Calculated properties

crystal & system & theory & remark & transition level above valence band of monoclinic HfO2 (-1/-2) [eV] \\
\hline
an O vacancy near the interface of monoclinic HfO2(001) on amorphous SiO2 & 0.8 Å into the monoclinic HfO2 from interface 2, at a site bonded to 2 Hf & r2SCAN & one site in one model; one charge is only metastable; a lower electronic state wasn't relaxed; the same calculation in HSE06 missed its lab check & 5.06 \\